First-principles data

formula & system & functional & remark & result \\
\hline
solid Rh(C8H13O3)3 (C8H13O3 has SMILES CC([O-])=CC(=O)OC(C)(C)C) & molecular crystal, space group P21/c, 4 formula units per primitive cell, hypothetical packing copied from the Fe analogue & rev-vdW-DF2 & this method missed its lab check on differences between like compounds; this functional's sublimation energies depend on the pseudopotentials & electronic energy change on sublimation (no vibrational terms) 160.4 kJ mol⁻¹; heat of sublimation at 298 K (approximated as static energy − 2RT) 155.4 kJ mol⁻¹; static sublimation energy without molecular relaxation 173.2 kJ mol⁻¹; monomer relaxation energy E(optimized) − E(crystal geometry) -12.8 kJ mol⁻¹ \\
sublimation Hg2(S2CNEt2)4(s) → Hg2(S2CNEt2)4(g) & molecular crystal, space group P21/c, 2 formula units per primitive cell & rev-vdW-DF2 & this method missed its lab check on differences between like compounds; this functional's sublimation energies depend on the pseudopotentials & electronic energy change on sublimation (no vibrational terms) 259.9 kJ mol⁻¹; heat of sublimation at 298 K (approximated as static energy − 2RT) 254.9 kJ mol⁻¹; static sublimation energy without molecular relaxation 272.6 kJ mol⁻¹; monomer relaxation energy E(optimized) − E(crystal geometry) -12.8 kJ mol⁻¹ \\
solid C19H46N3SbSi3 (SMILES CC(C)(C)[N]1[Sb]2[N](C(C)(C)C)[Si](C)(C)C([Si]1(C)C)[Si](C)(C)[N]2C(C)(C)C) & molecular crystal, space group P21/c, 4 formula units per primitive cell & rev-vdW-DF2 & this method missed its lab check on differences between like compounds; this functional's sublimation energies depend on the pseudopotentials & electronic energy change on sublimation (no vibrational terms) 141.0 kJ mol⁻¹; heat of sublimation at 298 K (approximated as static energy − 2RT) 136.0 kJ mol⁻¹; static sublimation energy without molecular relaxation 145.3 kJ mol⁻¹; monomer relaxation energy E(optimized) − E(crystal geometry) -4.3 kJ mol⁻¹ \\
sublimation 1/2 Al2(C9H14N2)2(Me)2(s) → AlC10H17N2(g) (C9H14N2 has SMILES CC(C)(C)[N-]Cc1ccc[n-]1) & molecular crystal, space group P21/c, 4 formula units per primitive cell & r²SCAN+rVV10//rev-vdW-DF2 & the same calculation in rev-vdW-DF2 missed its lab check on differences between like compounds & electronic energy change on sublimation (no vibrational terms) 204.5 kJ mol⁻¹; heat of sublimation at 298 K (approximated as static energy − 2RT) 199.6 kJ mol⁻¹ \\
sublimation 1/2 In2(C12H26N2O2)2(Me)2(s) → InC13H29N2O2(g) (C12H26N2O2 has SMILES CN(C)CCN(CC(C)(C)[O-])CC(C)(C)[O-]) & molecular crystal, space group P21/c, 2 formula units per primitive cell, hypothetical packing copied from the Al analogue & r²SCAN-D4//rev-vdW-DF2 & the same calculation in rev-vdW-DF2 missed its lab check on differences between like compounds & electronic energy change on sublimation (no vibrational terms) 147.4 kJ mol⁻¹; heat of sublimation at 298 K (approximated as static energy − 2RT) 142.5 kJ mol⁻¹ \\
solid C8H18S2Te (SMILES CC(C)(C)S[Te]SC(C)(C)C) & molecular crystal, space group C2/c, 2 formula units per primitive cell & r²SCAN+rVV10//rev-vdW-DF2 & the same calculation in rev-vdW-DF2 missed its lab check on differences between like compounds & electronic energy change on sublimation (no vibrational terms) 103.7 kJ mol⁻¹; solid-to-gas enthalpy change at 298 K 99.2 kJ mol⁻¹ \\
solid V(C8H7F3NO2)3 (C8H7F3NO2 has SMILES Cc1nc(C=C([O-])C(F)(F)F)oc1C) & molecular crystal, space group P21/c, 4 formula units per primitive cell & rev-vdW-DF2 & this method missed its lab check on differences between like compounds; this functional's sublimation energies depend on the pseudopotentials & electronic energy change on sublimation (no vibrational terms) 169.0 kJ mol⁻¹; heat of sublimation at 298 K (approximated as static energy − 2RT) 164.1 kJ mol⁻¹; static sublimation energy without molecular relaxation 177.9 kJ mol⁻¹; monomer relaxation energy E(optimized) − E(crystal geometry) -8.9 kJ mol⁻¹ \\
sublimation Al2(C6H14NO)2(Me)4(s) → Al2(C6H14NO)2(Me)4(g) (C6H14NO has SMILES CC(C)N([O-])C(C)C) & molecular crystal, space group P-1, 1 formula unit per primitive cell & rev-vdW-DF2 & this method missed its lab check on differences between like compounds; this functional's sublimation energies depend on the pseudopotentials & electronic energy change on sublimation (no vibrational terms) 132.8 kJ mol⁻¹; solid-to-gas enthalpy change at 298 K 130.2 kJ mol⁻¹; static sublimation energy without molecular relaxation 134.4 kJ mol⁻¹; monomer relaxation energy E(optimized) − E(crystal geometry) -1.6 kJ mol⁻¹ \\